DFT results

WC gives a two-dimensional (2D) nanosheet of CrSiS3 (remark: not the ground state; doubtful: it includes the strain energy of another functional's geometry) an E_form of -0.6 eV atom⁻¹.
optB88-vdW predicts that tetragonal CaIn2Si2 (space group P4mm, no. 99) has an E_form of 0.1 eV atom⁻¹.
MACE-MPA-0 (machine-learned potential) gives trigonal Zn3SSeTe (space group P3m1, no. 156) an E_form of -0.6 eV atom⁻¹.
PBE+D3(BJ) gives rhombohedral Cd2MgZnSn4O12 (space group R3, no. 146) an E_form of -1.5 eV atom⁻¹.
r2SCAN+SOC predicts that tetragonal GaAlN2 (space group P4/mmm, no. 123) has an E_form of -0.8 eV atom⁻¹.
PBE gives monoclinic Na2Pt4Se3S3 (space group Cm, no. 8) an E_form of -0.6 eV atom⁻¹.
PET-OMat-S (machine-learned potential) gives trigonal CrSeTe (space group P3m1, no. 156) (remark: doubtful: it includes the strain energy of another functional's geometry) an E_form of -0.3 eV atom⁻¹.
PW91 predicts that hexagonal Ti3VWSi3 (space group P6_322, no. 182) (remark: doubtful: it includes the strain energy of another functional's geometry) has an E_form of -0.7 eV atom⁻¹.